{"formula": "a W vacancy near the interface of amorphous HfO2 on monolayer WS2", "case": "3.1 Å into the monolayer WS2 from interface 2, at a site bonded to 6 S, Fermi level at the VBM of monolayer WS2, against bcc W", "xc": "HISS", "remark": "one site in one model; not converged with the cell's size; a broken-symmetry spin state; a hybrid's energy for a metal is a doubtful reference; not checked against measurements", "formation energy (q = +4) [eV]": 6.25}
{"formula": "adsorbed SiH3 on Si-terminated NiSi2(111) carrying 13.0 pre-adsorbed Ni per nm²", "case": "1.15 nm² cell", "xc": "RPBE//rev-vdW-DF2", "remark": "the same calculation in rev-vdW-DF2 missed its lab check on clean surfaces", "formation energy referenced to gas-phase SiH4 and H2 [eV]": -1.30, "ΔE_ads relative to the clean surface (positive = weaker adsorption) [eV]": -1.01}
{"formula": "interstitial H near the interface of Si2N2O on Si(001)", "case": "0.4 Å into the amorphous Si2N2O from interface 2, bonded to 1 N at charge +1, bonded to 1 N at charge -1, Fermi level at the VBM of Si, against H2 molecules", "xc": "HSE", "remark": "one site in one model; not checked against measurements", "formation energy (q = +1) [eV]": -1.21}
{"formula": "BHCl_ads on rhodium (100)", "xc": "rev-vdW-DF2", "remark": "this method missed its lab check; some starts fell apart, so it may be short-lived", "formation energy E_f with respect to gaseous BH3, HCl and H2 [eV]": -2.76}
{"formula": "AlI2(ads) on NiAl(100) with Al termination", "xc": "RPBE//rev-vdW-DF2", "remark": "the same calculation in rev-vdW-DF2 missed its lab check; an adsorbate has partly split; some starts fell apart, so it may be short-lived", "ΔEf (vs. Al(s), HI(g), H2(g)) [eV]": -3.06}
{"formula": "fluorine substituting for oxygen in amorphous indium gallium zinc oxide (In:Ga:Zn = 3:1:2)", "case": "at an O site originally bonded to In at 2.08 Å, In at 2.16 Å, In at 2.20 Å, In at 2.28 Å, Fermi level at the conduction band minimum, against ½F2 and ½O2", "xc": "HSE", "remark": "a learned potential made the glass; not checked against measurements; one site in one model", "defect formation energy, q = +1 [eV]": -0.74}
{"formula": "Ga_Si defect near the interface of Si3N4 with the polar faces of GaN", "case": "1.7 Å into the amorphous Si3N4 from interface 1, the Ga face, (0001), of GaN against Si3N4, at a site bonded to 4 N, Fermi level at the VBM of GaN, against α-Ga and Si", "xc": "r²SCAN", "remark": "one site in one model; not checked against measurements", "formation energy (q = +1) [eV]": 3.91, "formation energy (q = 0) [eV]": 3.53, "formation energy (q = -1) [eV]": 3.82}
{"formula": "V_Ga near the Al2SiO5/GaN(0001) interface", "case": "4.1 Å into the GaN from interface 2, the N face, (000-1), of GaN against Al2SiO5, at a site bonded to 4 N, Fermi level at the VBM of GaN, against α-Ga", "xc": "r²SCAN", "remark": "one site in one model; includes a wider rearrangement of the stack; an unsure charge correction; not checked against measurements", "formation energy (q = +4) [eV]": 6.36}
{"formula": "interstitial O near the HfO2/Si(001) interface", "case": "6.5 Å into the amorphous HfO2 from interface 1, the upper (001) face of Si against HfO2, bonded to 3 Hf + 1 O at charge 0, bonded to 3 Hf at charge -2, Fermi level at the VBM of Si, against O2 molecules", "xc": "HISS", "remark": "one site in one model; not checked against measurements", "formation energy (q = 0) [eV]": 1.10}
{"formula": "Cu(CH3N(CH3)CH2C(CH3)O) adsorbed on Al/Cu-terminated θ-CuAl2(101)", "xc": "RPBE//rev-vdW-DF2", "remark": "the same calculation in rev-vdW-DF2 missed its lab check", "ΔE_form, energy zero set by solid Cu and CH4, H2O, NH3 and H2 gases [eV]": 6.00}
{"formula": "SiHI2 adsorbate on the Si/Ti-terminated Ti5Si3(0001) facet", "xc": "r²SCAN+rVV10//rev-vdW-DF2", "remark": "the same calculation in rev-vdW-DF2 missed its lab check; run without spin, with rev-vdW-DF2's change with spin added; the program warned about an electronic state; some starts fell apart, so it may be short-lived", "formation energy E_f with respect to gaseous HI, SiH4 and H2 [eV]": -4.58}
{"formula": "SiH3SiH2 on Si-terminated tetragonal WSi2(112) with 12.9 preadsorbed O atoms per nm²", "case": "1.24 nm² cell", "xc": "RPBE//rev-vdW-DF2", "remark": "the same calculation in rev-vdW-DF2 missed its lab check on clean surfaces; the surface itself rearranges; may include a further rebuilding of the surface", "formation energy referenced to gas-phase SiH4 and H2 [eV]": 0.57, "ΔE_ads relative to the clean surface (positive = weaker adsorption) [eV]": 0.98}
{"formula": "SiHI2 adsorbate on delta-Ni2Si(100) indexed with b < a < c, Ni termination, precovered with Cl at 5.7 nm⁻²", "case": "1.05 nm² cell", "xc": "RPBE//rev-vdW-DF2", "remark": "the same calculation in rev-vdW-DF2 missed its lab check on clean surfaces", "formation energy E_f with respect to gaseous HI, SiH4 and H2 [eV]": -1.65}
{"formula": "interstitial H near the orthorhombic HfO2(100)/amorphous SiO2 interface", "case": "6.4 Å into the amorphous SiO2 from interface 1, bonded to 1 O at charge +1, bonded to 1 Si at charge -1, Fermi level at the VBM of orthorhombic HfO2, against H2 molecules", "xc": "r²SCAN", "remark": "one site in one model; the H stays a proton, with its electrons on the stack's own atoms; not checked against measurements", "formation energy (q = 0) [eV]": 2.20}
{"formula": "O vacancy near the interface of SiO2 deposited on the polar faces of Al0.25Ga0.75N", "case": "1.0 Å into the amorphous SiO2 from interface 1, the metal face, (0001), of Al0.25Ga0.75N against SiO2, at a site bonded to 1 Al + 1 Si, Fermi level at the VBM of Al0.25Ga0.75N, against O2 molecules", "xc": "HSE", "remark": "one site in one model; not checked against measurements", "formation energy (q = +1) [eV]": 3.82, "formation energy (q = 0) [eV]": 5.67, "formation energy (q = -2) [eV]": 13.62}
{"formula": "Cu(CF3C(O)CC(CF3)O) adsorbed on Al/Cu-terminated η2-CuAl(001) (axes b < c < a)", "xc": "r²SCAN+rVV10//rev-vdW-DF2", "remark": "the same calculation in rev-vdW-DF2 missed its lab check", "ΔE_form, energy zero set by solid Cu and H2O, CH4, HF and H2 gases [eV]": 9.22}
{"formula": "chlorine incorporated in place of oxygen in an amorphous Ga-Zn-O network (Ga-to-Zn ratio of 1 to 2)", "case": "mean over sites, Fermi level at the conduction band minimum, against ½Cl2 and ½O2", "xc": "DD-PBE0", "remark": "a learned potential made the glass; not checked against measurements", "defect formation energy, q = +1 [eV]": 2.42}
{"formula": "V_Ga near the SiO2/GaN(1-100) interface", "case": "3.4 Å into the GaN from interface 2, at a site bonded to 4 N, Fermi level at the VBM of GaN, against α-Ga", "xc": "HSE", "remark": "one site in one model; a broken-symmetry spin state; a hybrid's energy for a metal is a doubtful reference; not checked against measurements", "formation energy (q = +1) [eV]": 7.11}
{"formula": "substitutional Mo on the Al site near the interface of amorphous Al2O3 on monolayer MoS2", "case": "2.3 Å into the amorphous Al2O3 from interface 1, at a site bonded to 4 O, Fermi level at the VBM of monolayer MoS2, against bcc Mo and fcc Al", "xc": "r²SCAN+rVV10", "remark": "one site in one model; includes a wider rearrangement of the stack; not converged with the cell's size; not checked against measurements", "formation energy (q = +3) [eV]": 2.31, "formation energy (q = +2) [eV]": 2.70}
{"formula": "fluorine interstitial (F_i) in the vicinity of the Si(001)–SiO2 interface (structural model 2)", "case": "1.3 Å into the Si from interface 1, bonded to 2 Si at charge +1, bonded to 1 Si at charge -1, Fermi level at the VBM of Si, against F2 molecules", "xc": "HSE", "remark": "one site in one model; not checked against measurements", "formation energy (q = +1) [eV]": -3.90}
{"formula": "Al(N(CH3)2)Cp adsorbed on Al/Ru-terminated RuAl(110)", "xc": "RPBE//rev-vdW-DF2", "remark": "the same calculation in rev-vdW-DF2 missed its lab check; an adsorbate's ring lies on the surface, and has nearly left its metal; some starts fell apart, so it may be short-lived", "formation energy relative to Al(s), CH4(g), NH3(g) and H2(g) [eV]": 7.55}
{"formula": "H at an interstitial site near the interface between the WSe2 monolayer and its amorphous HfO2 overlayer", "case": "4.0 Å into the amorphous HfO2 from interface 1, bonded to 1 O at charge +1, bonded to 2 Hf at charge -1, Fermi level at the VBM of monolayer WSe2, against H2 molecules", "xc": "HSE06+D3(BJ)", "remark": "one site in one model; not checked against measurements", "formation energy (q = +1) [eV]": -0.77, "formation energy (q = -1) [eV]": 1.54}
{"formula": "SiH2Cl adsorbed on Co/Si-terminated CoSi(100) precovered with 1.3 iPr-amd per nm²", "case": "1.56 nm² cell, iPr-amd: N,N'-diisopropylacetamidinate", "xc": "r²SCAN+rVV10//rev-vdW-DF2", "remark": "the same calculation in rev-vdW-DF2 missed its lab check on clean surfaces; the slab's lower magnetic state isn't used", "formation energy E_f with respect to gaseous SiH4, HCl and H2 [eV]": -2.75}
{"formula": "C adatom on Mo(321) precovered with 9.0 C atoms per nm²", "case": "1.11 nm² cell", "xc": "rev-vdW-DF2", "remark": "this method missed its lab check on clean surfaces; the surface itself rearranges; the search may have missed a lower arrangement of the layer; may include a further rebuilding of the surface", "formation energy referenced to gas-phase CH4 and H2 [eV]": 0.71, "ΔE_ads relative to the clean surface (positive = weaker adsorption) [eV]": -0.28}
{"formula": "near-interface N_O in an a-Al2O3/a-InGaZnO4 stack", "case": "1.8 Å into the amorphous InGaZnO4 from interface 2, at a site bonded to 2 In + 2 Zn, Fermi level at the VBM of amorphous InGaZnO4, against N2 molecules and O2 molecules", "xc": "HISS", "remark": "one site in one model; includes a wider rearrangement of the stack; not converged with the cell's size; not checked against measurements", "formation energy (q = +2) [eV]": 0.97}
{"formula": "atomic H adsorbed on Ir(111) precovered with 2.9 I per nm²", "case": "1.03 nm² cell", "xc": "r²SCAN+rVV10//rev-vdW-DF2", "remark": "the same calculation in rev-vdW-DF2 missed its lab check on clean surfaces", "formation energy referenced to gas-phase H2 [eV]": -0.58, "ΔE_ads relative to the clean surface (positive = weaker adsorption) [eV]": 0.04}
{"formula": "interstitial fluorine in amorphous InGaZnO4", "case": "at a site where it rests at charge -1 as a fluoride ion, with F bonded to Zn at 2.01 Å, Zn at 2.10 Å, In at 2.27 Å, Fermi level at the conduction band minimum, against ½F2", "xc": "DD-PBE0", "remark": "a learned potential made the glass; not checked against measurements; one site in one model; includes a lasting rearrangement of the glass", "defect formation energy, q = -1 [eV]": -3.55}
{"formula": "surface-bound Si(CH3)2(OC(CH3)(CHC(CH3)(O))) on Cu(111)", "xc": "r²SCAN+rVV10//rev-vdW-DF2", "remark": "the same calculation in rev-vdW-DF2 missed its lab check", "E_form using CH4, H2O, SiH4 and H2 gases as references [eV]": 4.73}
{"formula": "ZrCp2Cl adsorbed on Si-terminated ZrSi2(021) (axes c < a < b)", "xc": "rev-vdW-DF2", "remark": "this method missed its lab check", "formation energy relative to Zr(s), CH4(g), HCl(g) and H2(g) [eV]": 6.75}
{"formula": "hydrogen atom adsorbed on Al/Rh-terminated RhAl (110) at a PF3 precoverage of 3.0 per nm²", "case": "1.01 nm² cell", "xc": "optB88-vdW//rev-vdW-DF2", "remark": "the same calculation in rev-vdW-DF2 missed its lab check on clean surfaces", "formation energy referenced to gas-phase H2 [eV]": -0.40, "ΔE_ads relative to the clean surface (positive = weaker adsorption) [eV]": 0.03}
{"formula": "SiN(CH3)2 adsorbed on Ni/Si-terminated NiSi(010) (axes b < a < c)", "xc": "r²SCAN+rVV10//rev-vdW-DF2", "remark": "the same calculation in rev-vdW-DF2 missed its lab check", "E_form using CH4, NH3, SiH4 and H2 gases as references [eV]": 0.20}
{"formula": "Ga interstitial at the a-SiO2/a-InGaZnO4 interface, structural model 2", "case": "2.3 Å into the amorphous SiO2 from interface 2, bonded to 4 O at charge +3, bonded to 1 O at charge +1, Fermi level at the VBM of amorphous InGaZnO4, against α-Ga", "xc": "r²SCAN", "remark": "one site in one model; not converged with the cell's size; its depth differs with its charge; not checked against measurements", "formation energy (q = +3) [eV]": -4.38}